Calculated properties

| crystal | symmetry | method | remark | result | measured |
|---|---|---|---|---|---|
| Al$_2$Si$_2$O$_7$ | C2/c | r2SCAN meta-GGA | - | mass per unit volume 3.19 g/cm^3; energy relative to competing phases 8 meV/atom; atomization energy per atom 6.46 eV/atom | Al2Si2O7 (metakaolinite): density 2.6 g/cm³ (298 K) |
| Pm-3m BaZrO3(100) on Pnma MoO3(100) | - | r2SCAN+rVV10 with HSE06 band edges | - | valence-band edge of BaZrO$_3$ above that of MoO$_3$ 1.97 eV; conduction-band edge of BaZrO$_3$ above that of MoO$_3$ 3.44 eV | - |
| Ni(111) on Hf-ended SrHfO3(101) (orthorhombic perovskite structure) | - | r2SCAN+rVV10 | this method failed a lab check: a work of adhesion's change between two substrates | work of separation W$_{sep}$ 1.62 J/m^2; W$_{ad}$ (capped at 2γ_metal) 1.62 J/m^2; θ$_c$ 110 degrees | - |
| MoSi2N4 on GaGeTe | - | r2SCAN+rVV10 with HSE06 band edges | this method failed a lab check: barrier for holes | valence-band edge of GaGeTe above that of MoSi$_2$N$_4$ 0.715 eV | - |
| K$_2$Te(110) (Fm$\bar{3}$m)/Sb$_2$Se$_3$(100) (Pnma) heterojunction | - | r2SCAN+rVV10 with HSE06 band edges | - | valence-band edge of K$_2$Te above that of Sb$_2$Se$_3$ -0.129 eV; conduction-band edge of K$_2$Te above that of Sb$_2$Se$_3$ 1.31 eV | - |
| P21/c MoO2(10-1) on Pnma BaCO3(001), fit 2 | - | r2SCAN+rVV10 with HSE06 band edges | this method failed a lab check: a barrier's change between two metals on one substrate | n-type barrier height 5.24 eV; p-type barrier height 1.03 eV | - |
| Ba$_3$Zr$_2$O$_7$ | I4/mmm | r2SCAN meta-GGA | - | mass per unit volume 6.08 g/cm^3; energy relative to competing phases -1 meV/atom; atomization energy per atom 6.59 eV/atom | - |
| Al$_{0.625}$Ga$_{0.375}$As$_{0.375}$P$_{0.625}$/AlAsP (P content 50%) on AlAs$_{0.375}$P$_{0.625}$(110) | - | HSE06+SOC | - | conduction-band edge of AlAs$_{0.5}$P$_{0.5}$ above that of Al$_{0.625}$Ga$_{0.375}$As$_{0.375}$P$_{0.625}$ -0.193 eV; valence-band edge of Al$_{0.625}$Ga$_{0.375}$As$_{0.375}$P$_{0.625}$ above that of AlAs$_{0.5}$P$_{0.5}$ 0.135 eV; calculated band gap of Al$_{0.625}$Ga$_{0.375}$As$_{0.375}$P$_{0.625}$ 2.08 eV; calculated band gap of AlAs$_{0.5}$P$_{0.5}$ 2.02 eV | - |
| HoRh(110) (Pm$\bar{3}$m)/Ir$_2$P(110) (Fm$\bar{3}$m) | - | r2SCAN+rVV10 | - | work of separation W$_{sep}$ 3.75 J/m^2; shortest distance across the interface 2.36 Å; CPD -1.37 eV | - |
| NiAl(110) on an YOF(0001) substrate | - | r2SCAN+rVV10 | this method failed a lab check: a work of adhesion's change between two substrates | work of separation W$_{sep}$ 0.420 J/m^2; W$_{ad}$ (capped at 2γ_metal) 0.421 J/m^2; θ$_c$ 142 degrees | - |
| Ba$_2$ZnN$_2$(101) (I4/mmm)/Pr$_2$O$_2$Te(101) (I4/mmm) | - | r2SCAN+rVV10 | - | work of separation W$_{sep}$ 1.82 J/m^2; shortest distance across the interface 2.46 Å; interface dipole barrier -1.07 eV | - |
| Si/SiGe (Ge content 78.125%) on Si(001) | - | HSE06+SOC | - | conduction-band edge of Si$_{0.21875}$Ge$_{0.78125}$ above that of Si 0.286 eV; valence-band edge of Si above that of Si$_{0.21875}$Ge$_{0.78125}$ -0.820 eV; calculated band gap of Si 1.12 eV; calculated band gap of Si$_{0.21875}$Ge$_{0.78125}$ 0.590 eV | - |
| Au(110) (Fm$\bar{3}$m)/Sr$_2$SnS$_4$(100) (Ama2), coincidence cell 2 | - | r2SCAN+rVV10 | - | shortest distance across the interface 2.42 Å; interface dipole barrier 1.98 eV | - |
| Cu(100) (Fm$\bar{3}$m)/ZnGeN$_2$(010) (Pna2$_1$) | - | r2SCAN+rVV10 | this method failed a lab check: work of separation | work of separation W$_{sep}$ 1.98 J/m^2 | - |
| Y$_2$BiO$_2$(001) (I4/mmm)/CaCO$_3$(10$\bar{1}$4) (R$\bar{3}$c) | - | r2SCAN+rVV10 | - | shortest distance across the interface 2.36 Å; interface dipole barrier 2.10 eV | - |
| Al(100) (Fm$\bar{3}$m)/HfO$_2$(111) (P2$_1$/c) | - | r2SCAN+rVV10 | - | shortest distance across the interface 1.82 Å; interface dipole barrier 0.818 eV | - |